Calculated properties

Compound	Symmetry	Case	Theory	Remark	Result
Mo3Si	Pm-3n, No. 223	titanium atom occupying a silicon lattice site, rich limits from the elemental reference phases or the onset of spontaneous vacancy formation, neglecting secondary compound phases	DFT-r2SCAN	not checked against measurements	dissolution energy of Ti from bulk Ti (Mo-rich) -0.07 eV; dissolution energy of Ti from bulk Ti (Si-rich) 1.25 eV
Ru(EtCp)2 adsorbed on fluorinated rutile TiO2(110), with 5.2 terminal F and 5.2 bridging F per nm²	-	coverage 0.87 × 10¹⁴ cm⁻², molecular state	r2SCAN+rVV10	the gap nearly closes, so it's sensitive to the cell and method; the surface is metastable, as it has a lower form	slab deformation energy 0.33 eV; energy cost of distorting the adsorbate from its free geometry to its adsorbed geometry 0.17 eV; interaction energy (E_int) of the distorted fragments, adsorbate and surface -1.87 eV; nonlocal dispersion contribution to the adsorption energy -0.64 eV
α-cristobalite SiO2(101) bearing 2.4 trimethylsiloxy groups and 2.4 OH per nm²	-	one impact of a neutral 25 eV Ar atom, incident along the normal, on a line that passes 1.79 Å from H 0.4 Å above the top and 1.19 Å from H 0.1 Å below the top, slab at 0 K, depths below the host's highest atom, negative above it	r2SCAN molecular dynamics	the total energy wasn't well conserved; one trajectory, not a mean	PE gain (t = 368.7 fs) 6.04 eV; PE gain (t = 409.2 fs) 6.57 eV
monoclinic HfO2(-111) hydroxylated to 2.3 bridged and 2.3 terminal OH groups/nm²	-	C atom (in C4H12N2Sb; bonded to 3 H and N; 1.2 Å above the adsorbate-free surface's top heavy atom) of the adsorbed product of the step O-H* + Sb(NMe2)3 → O-Sb(NMe2)2* + HNMe2, adsorbed at a surface density of 0.76 × 10¹⁴ per cm²	r2SCAN ΔSCF on r2SCAN+rVV10 geometries	not checked against measurements; the product may have lower forms; less sure, as electrons probably drifted into a level that the hole pulls down	core-level C 1s binding-energy shift (relative to C bonded to 3 H and N in gaseous Sb(NMe2)3) -0.49 eV; final-state (screening) part of the C 1s shift (relative to C bonded to 3 H and N in gaseous Sb(NMe2)3) -1.16 eV
polar orthorhombic (Pca21) Hf0.25Zr0.75O2 with La on 12.5% of the cation sites and compensating vacancies on 3.12% of the O sites	-	fully relaxed, single Zr21Hf7La4O62 SQS	DFT-HSE06	not checked against measurements; the polar phase is strongly distorted	calculated band-gap energy (counting any defect levels) 5.26 eV
gaseous LaH(iPr)2	-	name: hydridodiisopropyllanthanum	PBE0-D3(BJ)//ωB97X-D3(BJ)	not checked against measurements	IP_vert 6.88 eV; first adiabatic ionization energy 6.31 eV; electron affinity (vertical) 0.24 eV; AEA with rearrangement upon electron attachment 0.41 eV; vertical detachment energy of the rearranged anion 0.62 eV
reaction ScCp2Cl* + SiH3* → ScCp2* + SiH3Cl* on Sc/Si-terminated ScSi(010) (axes c < a < b)	-	-	rev-vdW-DF2	this method puts whole depositions too far uphill	reaction energy E_rxn, non-interacting separate adsorbates 1.43 eV
ZnO	P63mc, No. 186	wurtzite, (0001)[1-100] shear under constant 2 GPa hydrostatic tension, other stress components relaxed, stress and strain relative to the hydrostatic state	HSE06 on r2SCAN geometries	not checked against measurements	ideal shear strength τ_max (estimated at the strain where the r2SCAN stress peaks) 9.87 GPa
the reaction Ru(C2H5)Cp(CO)2* → RuCp(CO)2* + C2H5* on Ru(10-15)	-	-	harmonic transition-state theory on optB88-vdW//rev-vdW-DF2	the same calculation in rev-vdW-DF2 missed its lab check on barriers; an adsorbate's ring lies on the surface, and has nearly left its metal	log10 of the reverse reaction rate per site in s⁻¹ at unit coverages and 300 °C -12.6
the hcp Ru(0001) / 3 atomic planes of O-terminated rutile RuO2(100) / hcp Ru(0001) junction	-	listed from the bottom up, matched at 12:5:12 surface cells, strained by up to 3%, close-packed rows parallel	RPBE	the same calculation in r2SCAN missed its lab check; an idealized interface; a layer is distorted or partly rebuilt; a lower structure may exist	work of adhesion of the interface between the lower Ru and the RuO2 layer 2.49 J m⁻²
interstitial F in the subsurface region of the Ru/Si-terminated CsCl-type RuSi(110) surface	-	weakest-bound of 4 F_ads per cell (5.5 nm⁻²) taken to its lowest-energy site with depth between 2.15 and 4.3 Å, the rest remaining F_ads	rev-vdW-DF2	a host atom moved far off its site; metastable, as a structure with a displaced host atom lies lower	Δz of F from the topmost clean-surface atoms (positive outward) -2.98 Å; closest fluorine–silicon contact distance 1.85 Å; closest fluorine–ruthenium contact distance 2.22 Å; d(F–F) to the nearest other atom of the adlayer 5.13 Å; QTAIM charge of F -0.89 e
BAs	F-43m, No. 216	substitutional P on the B site at the As-core 90° Shockley partial, Burgers vector 1/6⟨112⟩, line along ⟨110⟩, glide plane (111), core structure: glide set, with the double-period reconstruction, one defect per 13.5 Å of line	HSE06 on r2SCAN geometries	the same calculation in r2SCAN missed its lab check in Si; the core shifts or is rebuilt, so it depends on the defects' spacing; includes the potential of a charged line, which depends on the cell; an electronic state is unsure	Eb to the dislocation (Eb > 0 attractive), EF − E_VBM = 0.13 eV 0.06 eV; Eb to the dislocation (Eb > 0 attractive), EF − E_VBM = 0.89 eV 2.85 eV
bare, distorted (100) surface of cubic TaN	-	surface N atom (bonded to 5 Ta, and to W of the adsorbate; 0.6 Å below the adsorbate-free surface's top heavy atom) beside intact adsorbed WCl5, adsorbed at a surface density of 0.65 × 10¹⁴ per cm²	r2SCAN+rVV10	the thin slab distorts; the surface is metastable, as it has a lower form	minimum bond distance r_min(N–Ta) 2.23 Å; largest bond length d(N–Ta) 2.28 Å; surface–adsorbate N–W bond length 2.18 Å
bare NiAl(110)	-	ordered monolayer of the sulfonic acid C18H38O3S (R-SO3H → RSO3* + ½ H2, R = octadecyl), 4.33 molecules per nm², 1 per cell	optB88-vdW on rev-vdW-DF2 geometries	this kind of calculation missed its lab check; such changes were mostly too negative; noisy by about 0.05 eV	work function difference (coated minus uncoated) -1.40 eV
pseudomorphic Al0.25Ga0.75N/GaN(0001)	-	Ga atom (bonded to 3 N at 1.96 to 2.00 Å; 1.9 Å from the defect's centre; 3.5 Å into the Al0.25Ga0.75N from the interface at the N face (000-1) of GaN) at an N vacancy (charge 0; spin moment 1 μB; 4.1 Å into the Al0.25Ga0.75N from the interface at the N face (000-1) of GaN) in a stack	r2SCAN ΔSCF on HSE06 geometries	atoms' shifts narrowly missed their lab check; one small model of the interface; the alloy is an ordered stand-in; the mean of any spin-split line	defect-induced shift in the Ga 2p binding energy of the same atom -0.31 eV
hydroxylated α-Al2O3(0001) with 15.3 bridging OH/nm²	-	reaction O-H* + VOCl3 → O-VOCl2* + HCl (first ligand exchange), periodic surface cell, 1.37 nm²	r2SCAN+rVV10	not checked against measurements	energy of the separated products relative to the separated reactants -0.36 eV; reaction energy from separated reactants to separated products, best site found -0.98 eV; reaction energy ΔE, separated reactants → adsorbed products (before desorption) -0.98 eV; E_des of the gaseous product 0.62 eV
Si(111), with one Br on each top Si atom	-	etch step (*Si)3SiBr + H2O(g) + H2O(g) → (*Si)3Si(OH) + HBr(g) + H2O(g) (H2O replacing Br, with a second H2O as the proton's relay), 1.15 nm² cell	HSE06-D3(BJ)//r2SCAN+rVV10 with a CCSD(T) cluster correction	not checked against measurements	E(slab with both reactants co-adsorbed) − E(slab) − ΣE(isolated molecules) -0.44 eV; ΔE_rxn with reactants and products at infinite separation 0.18 eV; energy of the adsorbed products relative to the separated reactants -0.41 eV; energy cost of releasing both volatile products from the surface into the gas phase 0.59 eV
F⁻-induced Si–N bond scission in SiF3-NHSiF3 (a cluster representing silicon nitride) in water	-	associative pathway, 3 additional explicit waters, etchant concentration 1 mol/L	r2SCAN-D4/SMD//B3LYP-D4	this method missed its lab check; the change with temperature is unreliable; ωB97M-V's Si-N barriers are far below those from measured etch rates	base-10 logarithm of the per-bond Eyring rate in s⁻¹ at 80 °C and an etchant concentration of 1 mol L⁻¹ 6.3
amorphous In-Ga-Zn oxide (In:Ga:Zn = 5:1:6)	-	O atom (bonded to 4 In; 2.54 Å from the defect) at an O vacancy holding two H (charge +2; as one H on metal and a hydroxyl; the missing O was bonded to 1 In and 2 Zn; nearest metals Zn at 1.9 Å, Zn at 2.0 Å, In at 2.2 Å, Zn at 2.7 Å and Zn at 3.1 Å)	DFT-r2SCAN	such values missed their lab check; a learned potential made the glass	¹⁷O C_Q -1.97 MHz; quadrupolar asymmetry 0.18
TiN(111), with a full layer of NH in the places of the next N	-	O atom (bonded to Ru; accepting an H bond from N; one of 2 alike) of intact adsorbed RuO4, coverage 1.08 per nm²	r2SCAN+rVV10	an idealized termination; a bond of the surface opens	d(O–Ru) 1.71 Å; H···acceptor distance of the hydrogen bond accepted from N 2.17 Å; height above the topmost non-hydrogen atom of the adsorbate-free surface 3.0 Å
splitting of CHCC* into CH* + C2* on the mixed silicon/titanium-terminated Ti5Si3(0001) surface	-	-	harmonic transition-state theory on rev-vdW-DF2	this method missed its lab check on barriers; the program warned about an electronic state	base-10 logarithm of the forward reaction rate constant in s⁻¹ at 200 °C -1.8; base-10 logarithm of the forward reaction rate constant in s⁻¹ at 300 °C 0.8; base-10 logarithm of the forward reaction rate constant in s⁻¹ at 400 °C 2.7
cubic Sc2O3	Ia-3, No. 206	complex formed by a missing scandium atom and hydrogen in an interstitial position, charge 0, on the Sc site with 6 O at 2.08 to 2.16 Å, atom: O with 3 Sc at 2.01 to 2.04 Å, 2.4 Å from the defect	DFT-r2SCAN	-	QTAIM atomic charge of O in the ground state -1.33 e; O Bader charge variation ΔQ with respect to the perfect lattice 0.05 e
O-decorated N vacancy near the SiO2/Si3N4 interface	-	in the amorphous SiO2, 1.1 Å away from interface 1	HISS	one site in one model; the defect moves or rebonds away from this site; its rebonding leaves an atom further out short of a bond; not checked against measurements	O binding energy at fixed charge state q = +1 (free-atom reference, positive = bound) 6.93 eV; O binding energy at fixed charge state q = 0 (free-atom reference, positive = bound) 6.47 eV; O binding energy at fixed charge state q = -1 (free-atom reference, positive = bound) 6.68 eV; binding energy with respect to atomic O (positive = exothermic binding) at EF = EV of amorphous Si3N4 6.93 eV; O binding energy with EF at midgap of a-Si3N4 (free-atom reference, positive = bound) 6.77 eV; binding energy with respect to atomic O (positive = exothermic binding) at EF = EC of amorphous Si3N4 6.68 eV
first intermediate in the aqueous cleavage of the Ge-N bond of GeF3-NHGe(OH)3 (a cluster model of the oxidised surface of a nitride of Ge) by acid hydrolysis with H3O⁺	-	3 further explicit waters, etchant at 1 mol/L, associative path; at this point: adduct	B3LYP-D4/C-PCM	-	germanium–nitrogen separation along the bond to the leaving group 1.813 Å; germanium–oxygen distance in the new bond 1.964 Å; ∠(new ligand–central atom–leaving group) 97 deg
SiI3OC(CH3)(CHC(CH3)(O)) adsorbed on Ni/Si-terminated NiSi(010) (axes b < a < c)	-	-	optB88-vdW//rev-vdW-DF2	the same calculation in rev-vdW-DF2 missed its lab check; a lower, chelated state may have been missed	surface binding energy of the adsorbate, Eb (negative if bound) -2.86 eV; ΔE_form against gas-phase CH4, H2O, SiH4, HI and H2 -0.17 eV
H interstitial at the coincidence interface between tetragonal MoSi2(110) and N-terminated TaN(0001) (WC structure)	-	1 solute per 0.71 nm², 4:9 surface unit cell match, twist angle 0.1°, TaN strain 2.8% and 2.5%	DFT-r2SCAN	not checked against measurements; an idealized interface, with no sites tried inside the TaN; the fracture surfaces are metastable; the host has moments that may be an artifact	energy to move a solute from an interstitial site in bulk MoSi2 to the MoSi2 fracture surface (negative if bound) -2.35 eV
a-HfO2/1L-WS2 heterostructure	-	Hf atom (bonded to 6 O at 2.00 to 2.43 Å and 1 Cl at 2.44 Å; bonded to the added Cl; 2.6 Å into the amorphous HfO2 from the interface) at an O dangling bond (backed by two Hf) with Cl in place of the O (charge 0; 1.0 Å into the amorphous HfO2 from the interface) in a stack	PBEsol ΔSCF on HSE06+D3(BJ) geometries	atoms' shifts narrowly missed their lab check; one small model of the interface; the frozen core made Hf's shifts 21% too large in test molecules	defect-induced shift in the Hf 4f binding energy of the same atom -0.12 eV; contribution of initial-state effects to the hafnium 4f XPS shift compared with the same atom without the defect -0.04 eV; final-state relaxation contribution to the Hf 4f BE shift vs. the same atom with no defect -0.08 eV
sublimation 2 Zn(C4H7)2(s) → Zn2C16H28(g) (C4H7 has SMILES [CH-]=C(C)C)	-	chain structure, space group P21, 16 formula units per primitive cell	rev-vdW-DF2	this method missed its lab check on differences between like compounds; this functional's sublimation energies depend on the pseudopotentials	static sublimation energy without vibrational contributions 142.6 kJ mol⁻¹; enthalpy of sublimation at 298 K, estimated as the static sublimation energy minus 2RT 137.6 kJ mol⁻¹
ZrO2 + 6.25 at.% Ca (cation basis), orthorhombic Pbca, antipolar, with 3.12% of O sites empty to balance the dopant charge	-	on a (111) polar-phase template at -2% epitaxial strain, in its own energetically favored orientation, one Zr30Ca2O62 quasirandom configuration	r2SCAN+rVV10	not checked against measurements	calculated band-gap energy (counting any defect levels) 4.18 eV
amorphous phase of InGaZnO4 (3 K/ps quench)	-	O atom (bonded to 1 In, 1 Ga and 1 Zn; 3.90 Å from the defect) at an O vacancy holding two H (charge +2; as one H on metal and a hydroxyl; the missing O was bonded to 2 In and 2 Zn; nearest metals In at 2.1 Å, In at 2.1 Å, Zn at 2.2 Å, Zn at 2.5 Å and Ga at 3.4 Å)	DFT-r2SCAN	such values missed their lab check; a learned potential made the glass	¹⁷O C_Q -2.97 MHz; quadrupolar asymmetry 0.86
the aqueous oxidation of the Ge-Te bond of GeH2(OH)-TeGeH3 (a cluster model of GeTe) by Br2	-	3 further explicit waters, etchant at 1 mol/L, an alternative to the lowest path found, multistep oxidation	ωB97M-V/SMD//B3LYP-D4	this method missed its lab check; rough, as a constrained structure stands in for a saddle	Gibbs free energy of activation ΔG‡ at 25 °C for the greatest climb from the reactants or any previously reached minimum 28.0 kJ mol⁻¹
a shorted capacitor of polar (Pca21) Hf0.5Zr0.5O2 (001) between Si-ended CoSi2(001) electrodes	-	8 cation planes thick, ordered alloy, fluorite-type CoSi2 strained to fit the film, abrupt single-domain model, polarization counted from cubic fluorite, with 1/2 F added for each outermost cation at its top interface, polarized away from the top interface	TASK on r2SCAN+rVV10 geometries	the same calculation in HSE06 missed its lab check; the electrode is strained by up to 5.1%; an electrode reconstructed	conduction-band offset from the electrode Fermi level (P away from the interface) 1.94 eV; Φn (P pointing toward the interface) 1.94 eV; hole barrier Φh at the interface with negative bound polarization charge 3.37 eV; hole SBH at the interface on the head side of the polarization vector 3.37 eV